Simulation summary

Crystal  Space group  Case  Method  Remark  CBM effective mass [m_0]
CaSnCl4  P4/nmm  -  DFT (LDA)  -  0.60
Ta3VO10  Amm2  sheared by +1.5% between the [001] and [100] axes  DFT-PBEsol  doubtful  1.43
Pb3S2Se  I4/mmm  (001) in-plane biaxial strain of +0.8%  DFT-PBE  -  0.15
AlGa3O6  Cm  +2% uniaxial strain along [001], other dimensions held  DFT-PBE  -  0.25